glassy Hf<sub>0.85</sub>Ti<sub>0.15</sub>O<sub>2</sub> was studied in r2SCAN+rVV10 (remark: a learned potential made the glass), where its volumetric mass density equals 8.782 g/cm^3, its Young's modulus equals 154.048 GPa, its average cation coordination number equals 6.374, its average nearest-neighbor bond length equals 2.086 Å and its formation energy per atom (E<sub>form</sub>) equals -3.675 eV per atom.
amorphous Si95B5 oxynitride with 80% N was studied in r2SCAN+rVV10 (remark: a learned potential made the glass), where its compressional wave velocity equals 9.64 km s⁻¹ and its transverse sound velocity equals 5.50 km s⁻¹.